Simulation summary

willemite-II silicon nitride (uniaxial strain ε = +0.75% along [111]) was studied in PET-OMat-S+D3(BJ) (machine-learned potential), where its ΔE vs. the undeformed cell equals 0.864 meV atom⁻¹ and its uniaxial stress (tension positive) equals 3.830 GPa.
Within PBEsol+D3(BJ), As₃In₇P₄ (Cm) (biaxial ε_∥ = +2.4%, (001) plane) is found to have a ΔE vs. the undeformed cell of 11.56 meV atom⁻¹ and a half-trace of the in-plane stress tensor (compression negative) of 2.889 GPa.
Hf3Ta3BC5 (Cm) (+1.6% biaxial strain in the (001) plane) was studied in PET-OMat-S (machine-learned potential), where its ΔE vs. the undeformed cell equals 10.21 meV atom⁻¹ and its half-trace of the in-plane stress tensor (compression negative) equals 8.392 GPa.
BiCuOTe (P4/nmm) (biaxial ε_∥ = +1%, (100) plane) was studied in PET-OMat-S (machine-learned potential), where its ΔE vs. the undeformed cell equals 1.291 meV atom⁻¹ and its half-trace of the in-plane stress tensor (compression negative) equals 1.004 GPa.
Within DFT (PBEsol), LaO₉Ta₃ (C2/m) (ε = +2% along [010], all other strain components zero) is found to have a ΔE vs. the undeformed cell of 5.120 meV atom⁻¹ and a uniaxial stress (tension positive) of 6.170 GPa.
Mo (Im-3m) (-1.2% uniaxial strain along [111]) was studied in PET-OMAD-S (machine-learned potential), where its ΔE vs. the undeformed cell equals 1.420 meV atom⁻¹ and its uniaxial stress (tension positive) equals -2.591 GPa.
lithium hydride (LiH) (Fm-3m) (uniaxial strain ε = +2% along [111]) was studied in DFT (PBE), where its ΔE vs. the undeformed cell equals 0.855 meV atom⁻¹ and its uniaxial stress (tension positive) equals 1.995 GPa.
C₂CsLuO₆ (C2/c) (uniaxial strain ε = -2% along [100]) was studied in r2SCAN meta-GGA, where its ΔE vs. the undeformed cell equals 0.908 meV atom⁻¹ and its uniaxial stress (tension positive) equals -0.725 GPa.
cubic RbCdF3 (Pm-3m) (+2.25% shear strain between [001] and [110]) was studied in PET-OMat-S (machine-learned potential), where its ΔE vs. the undeformed cell equals 0.491 meV atom⁻¹ and its shear stress equals 0.378 GPa.
Ag2TaNbO6 (R3) (+2% biaxial strain in the (0001) plane, other dimensions held) was studied in PET-OMat-S+D3(BJ) (machine-learned potential), where its ΔE vs. the undeformed cell equals 9.371 meV atom⁻¹ and its half-trace of the in-plane stress tensor (compression negative) equals 5.734 GPa.
Within DFT-LDA, Cs₂F₂GaH₄Li (C2/m) (uniaxial strain ε = -2% along [001]) is found to have a ΔE vs. the undeformed cell of 1.424 meV atom⁻¹ and a uniaxial stress (tension positive) of -1.597 GPa.
Within PET-OMat-S (machine-learned potential), ordered Sn₀.₇₅Si₀.₂₅O₂ (Pmmm) (biaxial ε_∥ = +1%, (010) plane) is found to have a ΔE vs. the undeformed cell of 3.248 meV atom⁻¹ and a half-trace of the in-plane stress tensor (compression negative) of 4.411 GPa.
Within PET-OMat-S (machine-learned potential), ordered InP₀.₅As₀.₅ (P-4m2) (biaxial ε_∥ = +2%, (100) plane) is found to have a ΔE vs. the undeformed cell of 7.481 meV atom⁻¹ and a half-trace of the in-plane stress tensor (compression negative) of 2.079 GPa.
CoFe₃Ni₄Pt₄ (Pmm2) (uniaxial strain ε = +2% along [100]) was studied in PET-OMat-S (machine-learned potential), where its ΔE vs. the undeformed cell equals 2.490 meV atom⁻¹ and its uniaxial stress (tension positive) equals 3.108 GPa.
AgCuZr₄ (C2/m) (biaxial ε_∥ = +1.5%, (010) plane) was studied in MACE-MPA-0 (machine-learned potential), where its ΔE vs. the undeformed cell equals 4.363 meV atom⁻¹ and its half-trace of the in-plane stress tensor (compression negative) equals 2.254 GPa.
Within EDIP (force field), 21R-SiC (R3m) (-1% uniaxial strain along [1-100]) is found to have a ΔE vs. the undeformed cell of 1.264 meV atom⁻¹ and a uniaxial stress (tension positive) of -3.893 GPa.